a-InGaZnO4 (low density, 5.24 g/cc), In atom (bonded to 5 O at 2.01 to 2.23 Å), sample 3, generated by quenching, no defect introduced by r2SCAN (remark: such values missed their lab check, which had only other elements; a learned potential made the glass) → ¹¹⁵In nuclear quadrupole coupling constant (C_Q) -351 MHz, quadrupolar asymmetry parameter ηQ 0.73